DFT results

1. GaN (gallium(III) nitride), Si_Ga-N_i pair, charge +1, spin 1/2, about Cs symmetry, nucleus: Ga with 4 N at 1.90 to 1.92 Å, 1.9 Å from the atom with the most spin, mean of 2 alike: r²SCAN on HSE06 geometries ⁶⁹Ga quadrupolar coupling constant C_Q 19.3 MHz, atomic spin population (Voronoi partitioning) -0.006 electrons